DFT results

HSE run on monoclinic HfO2 (P21/c, No. 14), La_Hf-Sn_Hf complex (remark: the host may rearrange around La_Hf(+2)) finished: binding energy (positive if they attract) (La_Hf(+2) + Sn_Hf(0) → La_Hf–Sn_Hf(+2)) = 0.42 eV